Calculated properties

[r2SCAN-D4//ωB97X-D3(BJ)] the gas-phase dissociative electron attachment e⁻ + CoCp(PMe3) → Co(PMe3)⁻ (as loosely held pieces) + Cp (remark: not checked against measurements; another form is lower in this method): thermochemical threshold energy at 0 K = 3.96 eV
[PBE0-D3(BJ)//ωB97X-D3(BJ)] gas-phase ion-pair formation e⁻ + SbMe2Ph → SbMe2⁺ + Ph⁻ + e⁻ (remark: not checked against measurements): thermochemical threshold energy at 0 K = 9.48 eV
[CCSD(T)//ωB97X-D3(BJ)] gas-phase dissociative electron attachment e⁻ + TiH(NHMe)3 → TiH(NHMe)2⁻ + NHMe (remark: not checked against measurements; a large triples correction): thermochemical threshold energy at 0 K = 3.74 eV
[r2SCAN-D4//ωB97X-D3(BJ)] the gas-phase ion-pair formation e⁻ + Pt(CO)3(PMe3) → Pt(CO)3⁻ + PMe3⁺ + e⁻ (remark: not checked against measurements): thermochemical threshold energy at 0 K = 7.25 eV
[r2SCAN-D4//ωB97X-D3(BJ)] gas-phase dissociative electron attachment e⁻ + MoCl4(thf)2 → MoCl3(thf)2⁻ + Cl, thf: tetrahydrofuran (remark: not checked against measurements): thermochemical threshold energy at 0 K = 1.84 eV
[ωB97M-V//ωB97X-D3(BJ)] gas-phase dissociative electron attachment e⁻ + Se(NHMe)(NEtMe) → Se(NHMe) + NEtMe⁻ (remark: not checked against measurements): thermochemical threshold energy at 0 K = 1.25 eV
[PBE0-D3(BJ)//ωB97X-D3(BJ)] the gas-phase ion-pair formation e⁻ + Zr(OMe)4(OMe2) → Zr(OMe)3(OMe2)⁺ + OCH3⁻ + e⁻ (remark: not checked against measurements): thermochemical threshold energy at 0 K = 7.47 eV
[B2GP-PLYP-D3(BJ)//ωB97X-D3(BJ)] gas-phase dissociative electron capture by [Co(CO)2(NO)(thf)] producing [Co(CO)2(NO)]⁻ and neutral tetrahydrofuran, thf: tetrahydrofuran (remark: not checked against measurements): thermochemical threshold energy at 0 K = -0.84 eV
[ωB97M-V//ωB97X-D3(BJ)] the gas-phase dissociative ionization e⁻ + Hf(NMe2)3(O2CH) → Hf(NMe2)2(O2CH)⁺ + NMe2 + 2 e⁻ (remark: not checked against measurements): thermochemical threshold energy at 0 K = 9.26 eV
[CCSD(T)//ωB97X-D3(BJ)] gas-phase dissociative ionization e⁻ + YPhCl2 → YCl2⁺ + Ph + 2 e⁻ (remark: not checked against measurements): thermochemical threshold energy at 0 K = 10.16 eV
[PBE0-D3(BJ)//ωB97X-D3(BJ)] the gas-phase dissociative electron attachment e⁻ + MgCp(NEt2) → Mg(NEt2) + Cp⁻ (remark: not checked against measurements): thermochemical threshold energy at 0 K = 1.77 eV
[PBE0-D3(BJ)//ωB97X-D3(BJ)] gas-phase ion-pair formation e⁻ + MgCpPh → MgCp⁺ + Ph⁻ + e⁻ (remark: not checked against measurements): thermochemical threshold energy at 0 K = 8.69 eV
[B2GP-PLYP-D3(BJ)//ωB97X-D3(BJ)] gas-phase dissociative ionization e⁻ + SiBr(NMe2)2 → SiBr(NMe2) + NMe2⁺ (rearranged) + 2 e⁻ (remark: not checked against measurements): thermochemical threshold energy at 0 K = 7.72 eV
[CCSD(T)//ωB97X-D3(BJ)] gas-phase dissociative ionization e⁻ + MoOCl(NMe2) → MoOCl + NMe2⁺ (rearranged) + 2 e⁻ (remark: not checked against measurements; some of this molecule's thresholds have a large triples correction; a ground state's spin is unsure): thermochemical threshold energy at 0 K = 9.13 eV
[ωB97M-V//ωB97X-D3(BJ)] the gas-phase dissociative ionization e⁻ + TiCl2(NMe2) → TiCl2 + NMe2⁺ (rearranged) + 2 e⁻ (remark: not checked against measurements; unsure, as CCSD(T) disagrees): thermochemical threshold energy at 0 K = 9.10 eV
[B2GP-PLYP-D3(BJ)//ωB97X-D3(BJ)] the gas-phase ion-pair formation e⁻ + HfF2(NMe2)2 → HfF2(NMe2)⁻ + NMe2⁺ (rearranged) + e⁻ (remark: not checked against measurements): thermochemical threshold energy at 0 K = 9.09 eV
[r2SCAN-D4//ωB97X-D3(BJ)] gas-phase dissociative ionization e⁻ + ScH(OiPr)2 → Sc(OiPr)2⁺ + H + 2 e⁻ (remark: not checked against measurements): thermochemical threshold energy at 0 K = 8.38 eV
[CCSD(T)//ωB97X-D3(BJ)] the gas-phase dissociative electron attachment e⁻ + CuCl(NH3) → Cu(NH3)⁻ (as loosely held pieces) + Cl (remark: not checked against measurements): thermochemical threshold energy at 0 K = 4.19 eV
[B2GP-PLYP-D3(BJ)//ωB97X-D3(BJ)] the gas-phase dissociative electron attachment e⁻ + P(SMe)3 → P(SMe)2⁻ + SMe (remark: not checked against measurements): thermochemical threshold energy at 0 K = 0.94 eV
[CCSD(T)//ωB97X-D3(BJ)] gas-phase ion-pair formation e⁻ + nacnac → CH3NC(CH3)CHCCH3⁻ + NMe⁺ (rearranged) + e⁻, parent molecule: the neutral radical of the N,N'-dimethyl-2,4-pentanediiminato ligand (remark: not checked against measurements): thermochemical threshold energy at 0 K = 10.44 eV
[PBE0-D3(BJ)//ωB97X-D3(BJ)] gas-phase dissociative electron attachment e⁻ + Se(tBu)2 → Se(tBu)⁻ + tBu (remark: not checked against measurements): thermochemical threshold energy at 0 K = 0.42 eV
[PBE0-D3(BJ)//ωB97X-D3(BJ)] gas-phase dissociative electron attachment e⁻ + LaH(NEtMe)2 → La(NEtMe)2 + H⁻ (remark: not checked against measurements): thermochemical threshold energy at 0 K = 2.23 eV
[CCSD(T)//ωB97X-D3(BJ)] the gas-phase dissociative electron attachment e⁻ + InMe2Ph → InMePh⁻ + CH3 (remark: not checked against measurements): thermochemical threshold energy at 0 K = 1.13 eV
[r2SCAN-D4//ωB97X-D3(BJ)] gas-phase ion-pair formation e⁻ + MoCl4(thf)2 → MoCl3(thf)2⁺ + Cl⁻ + e⁻, thf: tetrahydrofuran (remark: not checked against measurements): thermochemical threshold energy at 0 K = 5.63 eV
[r2SCAN-D4//ωB97X-D3(BJ)] the gas-phase dissociative ionization e⁻ + Cr(CO)5(PF3) → Cr(CO)4(PF3) + CO⁺ + 2 e⁻ (remark: not checked against measurements): thermochemical threshold energy at 0 K = 15.84 eV
[CCSD(T)//ωB97X-D3(BJ)] gas-phase dissociative ionization e⁻ + SiMe3(NEtMe) → SiMe2(NEtMe) + CH3⁺ + 2 e⁻ (remark: not checked against measurements): thermochemical threshold energy at 0 K = 13.66 eV
[CCSD(T)//ωB97X-D3(BJ)] gas-phase dissociative electron attachment e⁻ + WO2(OMe)2 → WO2(OMe) + OCH3⁻ (remark: not checked against measurements): thermochemical threshold energy at 0 K = 3.10 eV
[ωB97M-V//ωB97X-D3(BJ)] gas-phase dissociative electron attachment e⁻ + As(NH2)(OtBu)2 → As(NH2)(OtBu)⁻ + OtBu (remark: not checked against measurements): thermochemical threshold energy at 0 K = 2.43 eV
[PBE0-D3(BJ)//ωB97X-D3(BJ)] gas-phase ion-pair formation e⁻ + SiCl3(iPr-amd) → SiCl2(iPr-amd)⁺ + Cl⁻ + e⁻, iPr-amd: N,N'-diisopropylacetamidinato (remark: not checked against measurements): thermochemical threshold energy at 0 K = 5.52 eV
[ωB97M-V//ωB97X-D3(BJ)] gas-phase dissociative electron attachment e⁻ + NbF4(OtBu) → NbF4⁻ + OtBu (remark: not checked against measurements): thermochemical threshold energy at 0 K = 2.37 eV
[B2GP-PLYP-D3(BJ)//ωB97X-D3(BJ)] gas-phase dissociative ionization e⁻ + Cu(OH)(iPr-amd) → Cu(OH)⁺ + iPr-amd + 2 e⁻, iPr-amd: N,N'-diisopropylacetamidinato (remark: not checked against measurements): thermochemical threshold energy at 0 K = 11.80 eV
[PBE0-D3(BJ)//ωB97X-D3(BJ)] gas-phase dissociative ionization e⁻ + Ti(NMe2)2 → Ti(NMe2) + NMe2⁺ (rearranged) + 2 e⁻ (remark: not checked against measurements; a ground state's spin is unsure): thermochemical threshold energy at 0 K = 9.32 eV